Within RPBE on rescaled r2SCAN geometries, the Ti-O pair (Ti on Al's site and interstitial O) in Al [Fm-3m] (108-site supercell) (remark: not checked against measurements; the interaction reaches far, so further shells and periodic images may matter) is found to have a binding energy (most stable structure identified, positive for attraction and negative for repulsion) of 0.082 eV.

Within DD-PBE0 on HSE06 geometries, a tantalum-on-zirconium substitution complexed with an yttrium-on-zirconium substitution in m-zirconium(IV) oxide (charge -1, spin 1/2, about C1 symmetry, nucleus: Zr with 7 O at 2.01 to 2.31 Å, 3.93 Å from the atom with the most spin) (remark: hardly checked against measurements for such a metal; the isotropic part is numerically unsure by about 3 MHz; the isotropic part lacks core polarization) is found to have a ⁹¹Zr isotropic hyperfine coupling constant of 4.12 MHz.

Randomly placed Si vacancies in TiSi [Pnma] (12.0 per 100 lattice sites, or 24% of the Si sites, begun with parallel moments) was studied in r2SCAN on PBEsol geometries (remark: the lattice partly rebuilt itself on relaxing; a cell changed shape, which a film might not allow; not fully relaxed; this functional tends to overestimate metals' moments; relaxed without spin), where its electronic density of states at the Fermi energy, N(EF) equals 0.69 states/(eV atom).

the reaction MoF5(g) + 17/12 Si3H8(g) → MoSi2(s) + 1/4 SiF4(g) + 2 SiF2(g) + 17/3 H2(g) was studied in rev-vdW-DF2 (remark: this method missed its lab check, putting depositions too far uphill), where its ΔEel for the reaction equals -4.89 eV, its reaction free energy ΔG(T = 200 °C, pi = 1 bar for each gas) equals -7.91 eV, its reaction free energy ΔG(T = 300 °C, pi = 1 bar for each gas) equals -8.47 eV and its reaction free energy ΔG(T = 400 °C, pi = 1 bar for each gas) equals -9.03 eV.

Within r2SCAN-D4/SMD//B3LYP-D4, the aqueous reaction HF + H16GeOSi9 (SMILES [OH][Ge]12[SiH2][SiH]3[SiH2][SiH]([SiH2][SiH]([SiH2]3)[SiH2]1)[SiH2]2) → H17FGeOSi9 (SMILES [OH][Ge]1([F])[SiH2][SiH]2[SiH2][SiH]([SiH3])[SiH2][SiH]([SiH2]2)[SiH2]1) (purely implicit solvation in pure water, undissociated molecules at 1 M) (remark: checked against only a few measurements; the continuum hydrates HF too weakly) is found to have a reaction free energy at 25 °C of -16.4 kJ/mol.

CH3CH(CH3)NCHCH3(ads) on CoSi2(110) with Co/Si termination was studied in rev-vdW-DF2 (remark: this method missed its lab check on binding energies), where its Gibbs free energy change on adsorption (harmonic) at 200 °C and 10 Pa equals -0.23 eV, its Gibbs free energy change on adsorption (harmonic) at 300 °C and 10 Pa equals 0.06 eV and its Gibbs free energy change on adsorption (harmonic) at 400 °C and 10 Pa equals 0.35 eV.

Within detailed balance with unit sticking on RPBE//rev-vdW-DF2, atomic I adsorbed on Si-terminated Mo5Si3(110) (remark: the same calculation in rev-vdW-DF2 missed its lab check on binding energies) is found to have a log10 k_des (s⁻¹) at 200 °C of -11.7, a log10 k_des (s⁻¹) at 300 °C of -7.2 and a log10 k_des (s⁻¹) at 400 °C of -4.1.

Within rev-vdW-DF2, the band of the symmetric Si-B stretch of BH2 bonded to two Si (one mode per cell) at the reacting site after the step B2H6(g) → BH3* + BH3(g) (at the two atoms of one dimer (bare Si and bare Si)) on 2×1-reconstructed (001) face of Si0.25Ge0.75 otherwise covered with hydrogen (2.5 nm² surface cell) (remark: the product may have lower forms) is found to have a harmonic normal-mode frequency of 572 cm⁻¹.

Within HSE06, Pb on Cd's site in wurtzite CdS [P63mc] is found to have a zero-phonon energy for electron capture at a centre of charge +1 of 1.38 eV, a dFC (electron capture, initial charge state +1) of 0.53 eV, an average vibrational quantum for electron capture by a centre of charge +1 of 35 meV, a lower-bound estimate of the Huang–Rhys parameter S for electron trapping in charge state +1 of 15.2, a classical ΔEb for nonradiative electron capture at charge +1 of 0.34 eV and a photoluminescence peak energy for radiative recombination of a conduction-band electron with the defect in charge state +1 of 0.85 eV.

A Ga atom (bonded to 5 O; 2.70 Å from the defect) at interstitial H (charge -1; as H on metal; nearest metals In at 1.8 Å, Ga at 1.9 Å, Ga at 2.7 Å, Ga at 3.2 Å and In at 3.2 Å) in amorphous In-Ga-Zn oxide (In:Ga:Zn = 2:1:1) was studied in r²SCAN (remark: such values missed their lab check; a learned potential made the glass; the structure isn't a minimum in HSE06; usually not the lowest form at this charge; includes a lasting rearrangement of the glass), where its ⁷¹Ga NMR quadrupolar coupling parameter C_Q equals 20.6 MHz and its asymmetry parameter η of the electric field gradient tensor equals 0.78.

Within r²SCAN, Br trapped at a vacancy of Si in Ni3Si [Pm-3m] (Br next to 12 Ni) (remark: rough, from a coarse k-mesh) is found to have a trace of the relaxation volume tensor of 8.4 Å^3.

Within r²SCAN, the 180° domain wall on (110) in polar orthorhombic (Pca21) Zr0.75Hf0.25O2 (with the tetragonal pattern kept and the polar layers shifted by half a cell, cations ordered with one Hf in each 12-atom cell) (remark: not checked against measurements) is found to have a polarization change across the domain wall, O staying in its cation tetrahedron of 103.6 μC/cm².